First-principles data

Q: What does r²SCAN give for NbPd4 [I4/m]?
A: The volume is 15.2 Å³ per atom.

Task: estimate the r²SCAN result for In1 S6 Sc3 [R3, No. 146].
Answer: shear modulus 34.7 GPa, Young's modulus 91.9 GPa, Poisson ratio 0.32, density 3.42 g/cm³, hydrostatic bulk modulus 86.2 GPa and universal anisotropy index 0.08

Task: estimate the r²SCAN result for AgAuBi [P4/nmm].
Answer: field gradient Vzz (Ag) 0.10 ×10²¹ V/m², field gradient's asymmetry (Ag) 0.00, field gradient Vzz (Bi) -4.35 ×10²¹ V/m², field gradient's asymmetry (Bi) 0.00, quadrupole coupling size (Bi) 44.4 MHz and highest NQR line (Bi) 7.39 MHz

Task: estimate the HSE06 result for In2 Se2 Te1 [C2/m, No. 12].
Answer: computed least direct gap 0.92 eV, computed band gap with spin-orbit coupling 0.90 eV and computed least direct gap with spin-orbit coupling 0.90 eV

Q: What does r2SCAN+U give for Bi1 Ca2 Cr1 O6 [Cmc21, No. 36]?
A: The magnetisation is 0.080 T.

Q: What does r²SCAN give for Bi1 Ga4 In1 [P6/mmm, No. 191]?
A: The mean Bader charge (In) is 0.32 e, the mean Bader charge (Ga) is -0.11 e and the mean Bader charge (Bi) is 0.10 e.

Q: What does r²SCAN give for Na5 P3 Sn1 [P21/c, No. 14]?
A: The field gradient Vzz (Sn) is -7.26 ×10²¹ V/m² and the field gradient's asymmetry (Sn) is 0.77.

Task: estimate the r²SCAN result for Y3 Zr1 [P-6m2, No. 187].
Answer: resistivity times mean free path along worst axis 108 ×10⁻¹⁶ Ω m²

Task: estimate the r2SCAN+U result for Cd1 Co1 F6 Sr1 [P-31c, No. 163].
Answer: nearest neighbours (Co–F) 2.05 Å, nearest neighbours (Cd–F) 2.23 Å and nearest neighbours (Sr–F) 2.44 Å

Q: What does r²SCAN give for Mn1 Pd1 Rh2 S8 [P2/m, No. 10]?
A: The energy of formation is -0.44 eV per atom.

Task: estimate the r2SCAN+rVV10 shifted to the HSE06 gap result for KAgSeCl6 [P312].
Answer: refractive index at 589 nm (across c) 2.17 and refractive index at 589 nm (along c) 2.06

Task: estimate the r²SCAN result for TaCo2B2 [P21/m].
Answer: reflectance (450 nm) 51 %, reflectance (550 nm) 55 %, reflectance (633 nm) 57 % and reflectance (650 nm) 57 %

Q: What does r²SCAN give for Ir1 Rh5 V6 [C2/m, No. 12]?
A: The electrons per atom (filled shells, V 3d) is 3.8, the band centre from the Fermi level (filled shells, V 3d) is -2.30 eV, the electrons per atom (filled shells, Rh 4d) is 8.2, the band centre from the Fermi level (filled shells, Rh 4d) is -3.51 eV, the electrons per atom (filled shells, Ir 5d) is 7.9 and the band centre from the Fermi level (filled shells, Ir 5d) is -3.83 eV.

Q: What does r²SCAN give for Ca1 F1 Li1 Nb2 O6 [I-4m2, No. 119]?
A: The electron mass (in the ab plane) is 0.39 m_e.

Q: What does r2SCAN+U give for BaCaCrF7 [P2/c]?
A: The mean Bader basin volume (Ba) is 23.6 Å³, the mean Bader basin volume (Ca) is 11.3 Å³, the mean Bader basin volume (Cr) is 7.4 Å³ and the mean Bader basin volume (F) is 13.9 Å³.

Task: estimate the r2SCAN+rVV10 result for C18H12CuKN2O2 [P-1, No. 2].
Answer: mean Bader charge (K) 0.87 e, mean Bader charge (Cu) 0.76 e, mean Bader charge (C) 0.17 e, mean Bader charge (O) -1.28 e, mean Bader charge (N) -1.32 e and mean Bader charge (H) 0.05 e

Q: What does r²SCAN give for Ge1 S2 Sc6 Te3 [C2/m, No. 12]?
A: The reflectance (450 nm) is 31 %, the reflectance (550 nm) is 35 %, the reflectance (633 nm) is 39 % and the reflectance (650 nm) is 40 %.

Task: estimate the r²SCAN result for Au1 Nb1 Zr2 [P4/mmm, No. 123].
Answer: states at the Fermi level per eV per atom of its element (Zr 4d) 0.97, states at the Fermi level per eV per atom of its element (Nb 4d) 1.07 and states at the Fermi level per eV per atom of its element (Au 5d) 0.15

Task: estimate the r2SCAN+U result for Eu1 P1 Se3 [P21/c, No. 14].
Answer: mean spins with what they induce (Eu) 6.98 μB

Q: What does r²SCAN give for Al6 Au2 Pt1 [Immm, No. 71]?
A: The resistivity times mean free path along worst axis is 10.5 ×10⁻¹⁶ Ω m².

Q: What does r²SCAN give for Ca2 Cu6 Sb5 [I4/mmm, No. 139]?
A: The energy of formation is -0.26 eV per atom.

Task: estimate the r²SCAN result for In2 Sn6 Sr1 [Cmmm, No. 65].
Answer: mean Bader basin volume (Sr) 19.7 Å³, mean Bader basin volume (In) 26.3 Å³ and mean Bader basin volume (Sn) 30.6 Å³

Task: estimate the r2SCAN+rVV10 result for NaCmSe2 [R-3m].
Answer: electron density of states mass 1.1 m_e, effective density of conduction states at 300 K 3e+19 per cm³, distance to the next conduction band of its spin 0.03 eV, hole mass 1.1 m_e, hole density of states mass 2.1 m_e and effective density of valence states at 300 K 7.7e+19 per cm³

Task: estimate the r²SCAN result for Al13 Au9 La4 [P-6m2, No. 187].
Answer: energy of formation -0.75 eV per atom